Calculated properties

HSE run on thortveitite-type indium pyrosilicate finished: optical dielectric constant = 3.11, refr. index = 1.76, Δn = 0.076, sub-bandgap reflectance = 0.076, electronic polarizability α_e = 13.0 Å³ per formula unit
r2SCAN+U and HSE06 run on monoclinic CuFe2F8·2H2O (space group C2/c, #15) finished: optical dielectric constant = 2.39, ionic dielectric constant = 5.13, refr. index = 1.55, Δn = 0.020, sub-bandgap reflectance = 0.046, electronic polarizability α_e = 13.9 Å³ per formula unit
HSE run on orthorhombic NaGe2N3 (space group Cmc21, #36) finished: optical dielectric constant = 4.44, refr. index = 2.11, Δn = 0.075, sub-bandgap reflectance = 0.127, electronic polarizability α_e = 9.32 Å³ per formula unit
HSE run on monoclinic RuPS (space group P21/c, #14) finished: optical dielectric constant = 14.9, refr. index = 3.86, Δn = 0.225, sub-bandgap reflectance = 0.346, electronic polarizability α_e = 8.85 Å³ per formula unit
HSE run on SrPdP2O7 (space group Imma) finished: optical dielectric constant = 2.99, refr. index = 1.73, Δn = 0.050, sub-bandgap reflectance = 0.071, electronic polarizability α_e = 14.2 Å³ per formula unit
r2SCAN and r2SCAN+rVV10 run on hexagonal MoW2S6 (space group P-6m2, #187) finished: optical dielectric constant = 10.5, ionic dielectric constant = 0.04, refr. index = 3.24, Δn = 1.436, sub-bandgap reflectance = 0.279, electronic polarizability α_e = 30.5 Å³ per formula unit
r²SCAN run on orthorhombic CaB5O7F3 (space group Cmc21, #36) finished: optical dielectric constant = 2.36, ionic dielectric constant = 3.03, refr. index = 1.54, Δn = 0.093, sub-bandgap reflectance = 0.045, electronic polarizability α_e = 12.2 Å³ per formula unit
r²SCAN run on monoclinic V2ZnSrO7 (space group P21/c, #14) finished: optical dielectric constant = 3.85, ionic dielectric constant = 6.27, refr. index = 1.96, Δn = 0.067, sub-bandgap reflectance = 0.105, electronic polarizability α_e = 17.1 Å³ per formula unit
HSE run on Ag3PtF7 (space group Cm) finished: optical dielectric constant = 3.09, refr. index = 1.76, Δn = 0.065, sub-bandgap reflectance = 0.075, electronic polarizability α_e = 15.6 Å³ per formula unit
HSE run on NiGeSe3 (space group C2/m) finished: optical dielectric constant = 7.94, refr. index = 2.82, Δn = 0.503, sub-bandgap reflectance = 0.227, electronic polarizability α_e = 19.4 Å³ per formula unit
r²SCAN run on monoclinic Ta4Cu2O11 (space group C2/c, #15) finished: optical dielectric constant = 5.86, ionic dielectric constant = 57.3, refr. index = 2.42, Δn = 0.144, sub-bandgap reflectance = 0.173, electronic polarizability α_e = 30.8 Å³ per formula unit
HSE run on monoclinic ScAg3Y2S6 (space group C2/m, #12) finished: optical dielectric constant = 6.11, refr. index = 2.47, Δn = 0.172, sub-bandgap reflectance = 0.180, electronic polarizability α_e = 39.8 Å³ per formula unit